MgSb2Te4 (R-3m), temperature: 900, bands: hse06, doping: 20 / Boltzmann transport in two models of scattering (r2SCAN's bands fitted to HSE06's, with spin-orbit coupling) / two-signed Seebeck coefficient at 900 K 0.0 μV/K
stannite HgCu2GeTe4 (I-42m), temperature: 900, bands: hse06, doping: 19 / Boltzmann transport in two models of scattering (r2SCAN's bands fitted to HSE06's, with spin-orbit coupling) / two-signed Seebeck coefficient at 900 K -75 μV/K